Computed values

Compound & Space group & Functional & Remark & Largest spin moment on one atom [μB] \\
\hline
AuCoNa$_4$O$_5$ & Cmcm & r²SCAN & - & 2.805 \\
CrNbO$_6$Sr$_2$ & Fm$\bar{3}$m & PBEsol+U & not the ground state & 2.431 \\
BiMnO$_5$V & P$\bar{1}$ & r²SCAN+rVV10 & - & 4.225 \\
Li$_2$O$_{12}$RuSc$_2$Ti$_3$ & P1 & r²SCAN & - & 1.481 \\